Computed values

Formula, Symmetry, Case, Theory, Remark, Result
vanadium molybdenum silicide VMo₄Si₁₀, I4/mmm, "silicon-site antimony (site 5 of 5), dopant: Sb, 5%", r²SCAN+rVV10, -, "near-Fermi-level density of states (DOS, window half-width ≈ 0.4 eV) 0.170 states/eV per atom"
L21 GaCo₂Nb(1 1 0) slab, -, 8.3 Å thick, PBEsol, -, WF 4.52 eV
Pd2SbTe3, P-3, "Bi substituting for Sb, 1 in 6", PBEsol, -, energy of substitution 0.05 eV
calcium copper oxide Ca₂CuO₃, Immm, "calcium-site hafnium, 1 out of 10", PBEsol, -, "near-Fermi-level density of states (DOS, window half-width ≈ 0.4 eV) 0.217 states/eV per atom"
Ca3Ir2Si4, C2/m, "Sr substituting for Ca (8-fold site), 1 in 9", PET-OMAD-S (machine-learned potential), -, energy of substitution 0.04 eV
γ-Ta₂Ba₄O₉, P6₃/m, "barium-site calcium (site 3 of 3), 1 out of 8", r²SCAN+D3(BJ), doubtful: it includes the strain energy of another functional's geometry, energy of substitution -0.18 eV
intermetallic VRu₂Zn, Immm, -, HSE03, -, average volume per atom 13.1 Å^3/atom
ordered In₀.₂Ga₀.₂Al₀.₆N, Cm, "aluminum-site germanium (site 2 of 3), 1 out of 9", PBEsol, -, energy of substitution 3.60 eV
ordered LaTa₀.₅Nb₀.₅O₄, P2, "oxygen-site phosphorus (site 1 of 4), dopant: P, 6.25%", optB88-vdW, -, net spin magnetic moment per cell 1 Bohr magnetons; largest on-site spin moment 0.631 Bohr magnetons
ordered Mg₀.₁Cd₀.₁Zn₀.₈Te, P1, "neutral tellurium-site vacancy (site 9 of 10), relative to the pure elements, supercell of 40 atoms", TM, doubtful: it includes the strain energy of another functional's geometry, ΔEf 3.15 eV
cesium bismuth oxide CsBiO₂, C2/c, -, GW (G0W0@r²SCAN), -, computed max. energy gap near EF 3.793 eV; computed occupied-unoccupied gap 3.793 eV
Ca2Pt3PdAl4, P-4m2, "neutral Ca-on-Al antisite (site 3 of 3), 30-atom cell, from the pure elements", HSE06, doubtful: it includes the strain energy of another functional's geometry, ΔEf 1.76 eV
sodium oxide NaO, Cmce, "(1 1 0) facet, 10.7 Å thick", r2SCAN, -, γ_surf 0.64 J/m²
NiAs-type AlP, -, "aluminum-site palladium, 1 out of 24", PBEsol+DMFT, -, largest screened d-shell local moment in the paramagnetic phase 0.020 Bohr magnetons; largest instantaneous d-shell magnetic moment 0.863 Bohr magnetons
ordered AlP₀.₄Sb₀.₆(1 0 0) slab, Imm2, 6.2 Å thick, sX-LDA, -, VBM depth below vacuum 5.45 eV
BaPt2P, I41/amd, "As substituting for P, 1 in 8", PET-OMAD-S (machine-learned potential), -, energy of substitution 0.72 eV
intermetallic RuCuAl₄, P4/mmm, "neutral aluminum antisite on the copper site, +0.75% biaxial (001) strain, 24-atom supercell, elemental reference states", LDA, doubtful: it includes the strain energy of another functional's geometry, ΔEf 0.69 eV
Ca4Mg5Sc, P4/mmm, "(110) surface, 8.0 Å film", LDA, -, WF 2.28 eV
Sr2ZnSbP, Ima2, -, AM05, doubtful: it includes the strain energy of another functional's geometry, E_form -0.88 eV/atom
barium strontium iron oxide BaSr₂Fe₃O₉, P3̄m1, -, PET-OMat-S (machine-learned potential), -, isotropic aggregate VS 3.812 km s⁻¹; Debye temperature ΘD from the average sound velocity 544.4 K
Sc₈As₃Se₄, C2/m, "arsenic-site tin (site 2 of 2), 1 out of 6", BLYP, -, "near-Fermi-level density of states (DOS, window half-width ≈ 0.4 eV) 0.530 states/eV per atom"
juangodoyite Na2CuC2O6, P21/c, -, HSE12s, doubtful, computed max. energy gap near EF 5.132 eV
ordered Hf₀.₅Zr₁.₅N, P3̄m1, -, r²SCAN+SOC, -, "near-Fermi-level density of states (DOS, window half-width ≈ 0.4 eV) 0.668 states/eV per atom"
Ta₂Hf₃S₆Se₄, Cm, -, r²SCAN+D3(BJ), -, crystal density 7.025 g/cm3; mean nearest-neighbor separation 2.523 Å; unit-cell parameter a 30.86 Å; unit-cell edge length b 3.553 Å; unit-cell parameter c 6.061 Å; angle β between the conventional lattice vectors a and c 90.45 °